{"formula": "interstitial Ba in OSG (SiCOH) (a quarter of bridging linkages CH₂)", "case": "energetically preferred site of each cell, arithmetic mean over cells", "xc": "r2SCAN meta-GGA", "remark": "not checked against measurements; the glass is a bond-switching model", "(0/2+) charge transition level above the VBM [eV]": 3.27}
{"formula": "Cl adatom on free-standing phosphorene", "xc": "dielectric-dependent range-separated hybrid r2SCAN", "remark": "such values missed their lab check", "(0/+) charge transition level above the VBM [eV]": 0.49, "(0/+) charge transition level below the CBM [eV]": 1.66, "ε(+1/0) vs. vacuum [eV]": -5.27, "(−/0) charge transition level above the VBM [eV]": 1.43, "(−/0) charge transition level below the CBM [eV]": 0.72, "ε(0/-1) vs. vacuum [eV]": -4.32}
{"formula": "alpha-Al2O3", "sg": "R-3c", "case": "Hf on Al's site, net spin 0 μB at charge +1 and 1 μB at charge 0", "xc": "r2SCAN meta-GGA", "remark": "this method missed its lab check", "(0/+) charge transition level above the VBM [eV]": 5.95, "(0/+) charge transition level below the CBM [eV]": 1.20}
{"formula": "bixbyite In₂O₃", "sg": "Ia3̄, #206", "case": "Tc substituting for In (Tc_{In}), most stable geometry for each charge state", "xc": "DD-r2SCAN", "remark": "its two charges lie on unlike sites or axes; not checked against measurements", "(+/2+) charge transition level above the VBM [eV]": 1.48, "∂(ε(+2/+1) − E_VBM)/∂P [meV/GPa]": -5, "pressure derivative of the (+2/+1) level depth below the conduction-band minimum [meV/GPa]": 41}
{"formula": "ferroelectric LiNbO₃", "sg": "R3c, #161", "case": "Ru substituting for Li (Ru_{Li})", "xc": "r2SCAN with HSE06 band edges", "remark": "a charge may not be stable; less sure for a partly filled d or f shell; the host's gap is unsure", "(−/+) charge transition level above the VBM [eV]": 4.47, "(−/+) charge transition level below the CBM [eV]": 0.56}
{"formula": "HfSiO4", "sg": "I41/amd", "case": "interstitial Al", "xc": "DD-RSH-CAM", "remark": "a lower state may be missing; this method missed its lab check", "(+/3+) charge transition level above the VBM [eV]": 5.98, "(+/3+) charge transition level below the CBM [eV]": 2.88}
{"formula": "free-standing MoSi₂N₄ monolayer with Sn at the Si site", "xc": "HSE06 hybrid DFT", "remark": "an unsure charge correction; such values missed their lab check", "(2−/−) charge transition level above the VBM [eV]": 1.75, "(2−/−) charge transition level below the CBM [eV]": 0.53, "ε(-1/-2) vs. vacuum [eV]": -4.05}
{"formula": "3C-SiC", "case": "pair made of H in an interstitial position and N substituting for C (Hᵢ–N_{C}), most stable geometry for each charge state", "xc": "DD-r2SCAN", "remark": "the pair may not be bound; not checked against measurements", "(0/2+) charge transition level above the VBM [eV]": 1.30, "∂(ε(+2/0) − E_VBM)/∂P [meV/GPa]": 0, "pressure derivative of the (+2/0) level depth below the conduction-band minimum [meV/GPa]": -2}
{"formula": "monoclinic HfO₂", "sg": "P2₁/c, #14", "case": "B in an interstitial position (Bᵢ), overall spin moment 1 μB when the defect charge is +2, 0 μB when it is +1, metastable arrangement when it is +1", "xc": "r2SCAN meta-GGA", "remark": "one charge is never the lowest (negative U); this method missed its lab check", "(+/2+) charge transition level above the VBM [eV]": 2.93, "(+/2+) charge transition level below the CBM [eV]": 1.65}
{"formula": "c-BN", "case": "Cr in an interstitial position (Crᵢ)", "xc": "r2SCAN with HSE06 band edges", "remark": "a lower state may be missing; less sure for a partly filled d or f shell; an unsure finite-size correction; the host's gap may be too narrow", "(2+/3+) charge transition level above the VBM [eV]": 0.30, "(2+/3+) charge transition level below the CBM [eV]": 5.49, "(+/2+) charge transition level above the VBM [eV]": 1.61, "(+/2+) charge transition level below the CBM [eV]": 4.18}
{"formula": "an extra Pb atom in amorphous Si3N4", "case": "mean over cells' lowest sites", "xc": "r2SCAN meta-GGA", "remark": "not checked against measurements; a learned potential made the glass; the guest binds to a flaw of the glass in some cells", "(0/2+) charge transition level above the VBM [eV]": 1.22}
{"formula": "an extra Ru atom in amorphous HfO2", "case": "mean over cells' lowest sites", "xc": "HSE06 on r2SCAN geometries", "remark": "not checked against measurements; a learned potential made the glass", "(3+/4+) charge transition level above the VBM [eV]": 1.74, "(2+/3+) charge transition level above the VBM [eV]": 2.24, "(+/2+) charge transition level above the VBM [eV]": 3.18, "(0/+) charge transition level above the VBM [eV]": 3.25, "(−/0) charge transition level above the VBM [eV]": 4.53}
{"formula": "Cu_Hf in free-standing monolayer 1T-HfS₂", "xc": "r2SCAN+rVV10 + spin-orbit coupling", "remark": "such values missed their lab check", "(2−/−) charge transition level above the VBM [eV]": 1.20, "(2−/−) charge transition level below the CBM [eV]": 0.36, "ε(-1/-2) vs. vacuum [eV]": -5.44}
{"formula": "zinc-blende GaAs", "sg": "F-43m", "case": "Cu on Ga's site, in its lowest form at each charge", "xc": "HSE06 hybrid DFT", "(2−/−) charge transition level above the VBM [eV]": 0.50, "∂(ε(-1/-2) − E_VBM)/∂P [meV/GPa]": 8, "pressure derivative of the (-1/-2) level depth below the conduction-band minimum [meV/GPa]": 109, "measured": "GaAs (F-43m): defect level above the valence band 0.14 eV (for Cu, acceptor, second of five levels)"}
{"formula": "wurtzite AlN", "sg": "P63mc", "case": "Pd on Al's site", "xc": "HSE06 hybrid DFT", "remark": "less sure for a partly filled d or f shell; the host's gap may be too narrow", "(3−/2−) charge transition level above the VBM [eV]": 4.37, "(3−/2−) charge transition level below the CBM [eV]": 1.23}
{"formula": "α-Sb₂Te₃", "case": "Ta in an interstitial position (Taᵢ)", "xc": "r2SCAN+rVV10 with HSE06 band edges", "remark": "an unsure finite-size correction; a lower state may be missing; spin-orbit coupling matters here, and is left out; less sure for a partly filled d or f shell; a charge may not be stable; this method missed its lab check", "(2+/3+) charge transition level above the VBM [eV]": 0.19, "(2+/3+) charge transition level below the CBM [eV]": 0.24, "(+/2+) charge transition level above the VBM [eV]": 0.28, "(+/2+) charge transition level below the CBM [eV]": 0.15, "(0/+) charge transition level above the VBM [eV]": 0.29, "(0/+) charge transition level below the CBM [eV]": 0.15}